formula	space group	method	minimum first-shell distance around N [Å]	distance from N to its farthest first-shell neighbor [Å]
Al2B3N5	Cm	GGA-PBE	1.485	1.499
VZr2N3	C2/m	GGA-PBEsol	2.115	2.348
V3In3N8	Pm	GGA-PBE	1.711	2.275
ordered Ge1.5Si1.5N4	Cc	GGA-PBEsol	1.737	1.864
InGa2Al3N6	Cm	GGA-PBE	1.881	2.136
GaIn5NAs5	Cm	GGA-PBEsol	1.982	1.982
ordered In0.5Ga0.5N	Cm	GGA-PBEsol	1.938	2.188
Hf3Zr3CN5	Cm	GGA-PBE	2.259	2.350